YInBr6 in C2, 300 K by r²SCAN+rVV10 -> median mean free path of heat carriers 15 nm, median speed of heat-carrying phonons 1.3 km s⁻¹, median phonon scattering time for heat-carrying modes 10 ps
MnCN2 in R-3m, 300 K by DFT-r2SCAN -> median mean free path of heat carriers 15 nm, median speed of heat-carrying phonons 3.5 km s⁻¹, median phonon scattering time for heat-carrying modes 4.0 ps